The complex formed by a C dopant on an O site and a N dopant on an O site in monoclinic gallium sesquioxide (lowest formation energy configuration for each q) was studied in HSE06 (remark: its two charges lie on unlike sites or axes; not checked against measurements), where its ε(+1/-1) − E_VBM at ΔV/V = -1.5% (hydrostatic) equals 2.697 eV, its ε(+1/-1) − E_VBM at ΔV/V = +1.5% (hydrostatic) equals 2.703 eV, its thermodynamic transition level ε(+1/-1) relative to the valence band maximum under -2% biaxial strain in the (001) plane equals 2.912 eV, its thermodynamic transition level ε(+1/-1) relative to the valence band maximum under +2% biaxial strain in the (001) plane equals 2.420 eV, its (+1/-1) charge transition level above the VBM at -1% strain under uniaxial stress along [100] equals 2.763 eV and its (+1/-1) charge transition level above the VBM at +1% strain under uniaxial stress along [100] equals 2.633 eV.
A Re dopant on a Zr site in monoclinic zirconium(IV) oxide (lowest formation energy configuration for each q) was studied in HSE06 (remark: the supercell may bias an open shell's anisotropy; not checked against measurements), where its ε(+2/+1) − E_VBM at ΔV/V = -1.5% (hydrostatic) equals 2.004 eV, its ε(+2/+1) − E_VBM at ΔV/V = +1.5% (hydrostatic) equals 2.036 eV, its thermodynamic transition level ε(+2/+1) relative to the valence band maximum under -2% biaxial strain in the (001) plane equals 2.173 eV, its thermodynamic transition level ε(+2/+1) relative to the valence band maximum under +2% biaxial strain in the (001) plane equals 1.951 eV, its (+2/+1) charge transition level above the VBM at -1% strain under uniaxial stress along [100] equals 2.047 eV and its (+2/+1) charge transition level above the VBM at +1% strain under uniaxial stress along [100] equals 1.973 eV.
Within HSE06, the complex formed by S on a lattice site and the F interstitial in diamond cubic elemental silicon (Fd-3m, #227) (lowest formation energy configuration for each q) is found to have an ε(+1/0) − E_VBM at ΔV/V = -1.5% (hydrostatic) of 1.072 eV, an ε(+1/0) − E_VBM at ΔV/V = +1.5% (hydrostatic) of 1.106 eV and a (+1/0) charge transition level above the VBM at -1% strain under uniaxial stress along [110], most favorable defect orientation of 1.006 eV.
Within HSE06, a vacancy of O next to a vacancy of Zn in wurtzite ZnO (P63mc) (in its lowest form at each charge) (remark: not checked against measurements) is found to have an ε(+1/0) − E_VBM at ΔV/V = -1.5% (hydrostatic) of 0.452 eV, an ε(+1/0) − E_VBM at ΔV/V = +1.5% (hydrostatic) of 0.524 eV, a thermodynamic transition level ε(+1/0) relative to the valence band maximum under -2% biaxial strain in the (001) plane of 0.420 eV, a thermodynamic transition level ε(+1/0) relative to the valence band maximum under +2% biaxial strain in the (001) plane of 0.554 eV, a (+1/0) charge transition level above the VBM at -1% strain under uniaxial stress along [100], most favorable defect orientation of 0.470 eV and a (+1/0) charge transition level above the VBM at +1% strain under uniaxial stress along [100], most favorable defect orientation of 0.487 eV.
Within HSE06, the complex formed by a C dopant on an O site and a F dopant on an O site in monoclinic hafnium(IV) oxide (P21/c, #14) (lowest formation energy configuration for each q) (remark: the supercell may bias an open shell's anisotropy; its two charges lie on unlike sites or axes; not checked against measurements) is found to have an ε(+2/-1) − E_VBM at ΔV/V = -1.5% (hydrostatic) of 2.774 eV, an ε(+2/-1) − E_VBM at ΔV/V = +1.5% (hydrostatic) of 2.717 eV, a thermodynamic transition level ε(+2/-1) relative to the valence band maximum under -2% biaxial strain in the (001) plane of 2.818 eV, a thermodynamic transition level ε(+2/-1) relative to the valence band maximum under +2% biaxial strain in the (001) plane of 2.725 eV, a (+2/-1) charge transition level above the VBM at -1% strain under uniaxial stress along [100] of 2.776 eV and a (+2/-1) charge transition level above the VBM at +1% strain under uniaxial stress along [100] of 2.704 eV.
Within HSE06, a Sn dopant on a La site in hexagonal lanthanum sesquioxide (P-3m1, #164) (lowest formation energy configuration for each q) (remark: not checked against measurements) is found to have an ε(+1/-1) − E_VBM at ΔV/V = -1.5% (hydrostatic) of 3.001 eV, an ε(+1/-1) − E_VBM at ΔV/V = +1.5% (hydrostatic) of 2.964 eV, a thermodynamic transition level ε(+1/-1) relative to the valence band maximum under -2% biaxial strain in the (001) plane of 3.120 eV, a thermodynamic transition level ε(+1/-1) relative to the valence band maximum under +2% biaxial strain in the (001) plane of 2.765 eV, a (+1/-1) charge transition level above the VBM at -1% strain under uniaxial stress along [100], most favorable defect orientation of 2.966 eV and a (+1/-1) charge transition level above the VBM at +1% strain under uniaxial stress along [100], most favorable defect orientation of 2.959 eV.
Within HSE06, a vanadium dopant on a B site in c-boron nitride (lowest formation energy configuration for each q) (remark: not checked against measurements) is found to have an ε(0/-1) − E_VBM at ΔV/V = -1.5% (hydrostatic) of 5.555 eV, an ε(0/-1) − E_VBM at ΔV/V = +1.5% (hydrostatic) of 5.456 eV, a charge transition level ε(0/-1) relative to the VBM at -2% biaxial strain in the (001) plane, most favorable defect orientation of 5.466 eV, a charge transition level ε(0/-1) relative to the VBM at +2% biaxial strain in the (001) plane, most favorable defect orientation of 5.165 eV and a (0/-1) charge transition level above the VBM at -1% strain under uniaxial stress along [110], most favorable defect orientation of 5.444 eV.
The complex formed by a C dopant on a N site and the H interstitial in β-trisilicon tetranitride (lowest formation energy configuration for each q) was studied in HSE06 (remark: the pair may not be bound; not checked against measurements), where its ε(0/-2) − E_VBM at ΔV/V = -1.5% (hydrostatic) equals 4.640 eV, its ε(0/-2) − E_VBM at ΔV/V = +1.5% (hydrostatic) equals 4.552 eV, its thermodynamic transition level ε(0/-2) relative to the valence band maximum under -2% biaxial strain in the (001) plane equals 4.703 eV, its thermodynamic transition level ε(0/-2) relative to the valence band maximum under +2% biaxial strain in the (001) plane equals 4.462 eV, its (0/-2) charge transition level above the VBM at -1% strain under uniaxial stress along [100], most favorable defect orientation equals 4.597 eV and its (0/-2) charge transition level above the VBM at +1% strain under uniaxial stress along [100], most favorable defect orientation equals 4.559 eV.
The complex formed by a P dopant on a Ge site and a vacant Si site in zinc-blende GeSi (ordered alloy, lowest-energy configuration for each charge state) was studied in HSE06 (remark: the spin is unsure; not checked against measurements), where its ε(0/-1) − E_VBM at ΔV/V = -1.5% (hydrostatic) equals 0.480 eV, its ε(0/-1) − E_VBM at ΔV/V = +1.5% (hydrostatic) equals 0.478 eV, its charge transition level ε(0/-1) relative to the VBM at -2% biaxial strain in the (001) plane, most favorable defect orientation equals 0.558 eV, its charge transition level ε(0/-1) relative to the VBM at +2% biaxial strain in the (001) plane, most favorable defect orientation equals 0.375 eV, its (0/-1) charge transition level above the VBM at -1% strain under uniaxial stress along [110], most favorable defect orientation equals 0.512 eV and its (0/-1) charge transition level above the VBM at +1% strain under uniaxial stress along [110], most favorable defect orientation equals 0.457 eV.
Within HSE06, the H interstitial in α-quartz silicon(IV) oxide (lowest formation energy configuration for each q) (remark: not checked against measurements) is found to have an ε(+1/-1) − E_VBM at ΔV/V = -1.5% (hydrostatic) of 5.094 eV, an ε(+1/-1) − E_VBM at ΔV/V = +1.5% (hydrostatic) of 5.027 eV, a thermodynamic transition level ε(+1/-1) relative to the valence band maximum under -2% biaxial strain in the (001) plane of 5.138 eV, a (+1/-1) charge transition level above the VBM at -1% strain under uniaxial stress along [100], most favorable defect orientation of 5.073 eV and a (+1/-1) charge transition level above the VBM at +1% strain under uniaxial stress along [100], most favorable defect orientation of 5.012 eV.
Within HSE06, Rh on Al's site in α-Al2O3 (R-3c) (in its lowest form at each charge) (remark: the supercell may bias an open shell's anisotropy; not checked against measurements) is found to have an ε(0/-1) − E_VBM at ΔV/V = -1.5% (hydrostatic) of 5.462 eV, an ε(0/-1) − E_VBM at ΔV/V = +1.5% (hydrostatic) of 5.269 eV, a thermodynamic transition level ε(0/-1) relative to the valence band maximum under -2% biaxial strain in the (001) plane of 5.497 eV, a thermodynamic transition level ε(0/-1) relative to the valence band maximum under +2% biaxial strain in the (001) plane of 5.004 eV, a (0/-1) charge transition level above the VBM at -1% strain under uniaxial stress along [100], most favorable defect orientation of 5.359 eV and a (0/-1) charge transition level above the VBM at +1% strain under uniaxial stress along [100], most favorable defect orientation of 5.273 eV.
Within HSE06, a Fe dopant on a Ti site in anatase titanium(IV) oxide (lowest formation energy configuration for each q) (remark: the supercell may bias an open shell's anisotropy; not checked against measurements) is found to have an ε(0/-1) − E_VBM at ΔV/V = -1.5% (hydrostatic) of 1.187 eV and a (0/-1) charge transition level above the VBM at -1% strain under uniaxial stress along [100] of 1.156 eV.